Compound & Symmetry & Functional & Cell volume per atom [Å^3/atom] \\
\hline
ordered ZnGa$_{0.5}$Al$_{0.5}$ & C2/m, No. 12 & LDA & 14.7 \\